{"formula": "AlMe3 adsorbed on α-quartz SiO2(0001) with 9.7 F per nm²", "case": "coverage 0.70 per nm², intact", "xc": "RPBE-D3//r2SCAN+rVV10", "remark": "not checked against measurements; counts from the monomer, though the vapour can be largely dimers; at best metastable, as a reacted form is lower in r2SCAN+rVV10", "E_slab+ads − E_slab − E_ads,free [eV]": -0.33}